## YbCd2 (P63/mmc)
DFT (r2SCAN) results
hyperbolic spectral bandwidth Δ(ħω): 0.00 eV
absorptive part ε2 of the interband dielectric function averaged from 800 to 2500 nm: 54

## P₂Se (P2₁/m)
r2SCAN+rVV10 results
electron band mass: 0.26 m_0